CaMgTe$_2$Mo$_2$O$_{12}$ [P$\bar{4}$]; DD-r²SCANH; median energy of the optical transitions: 9.171 eV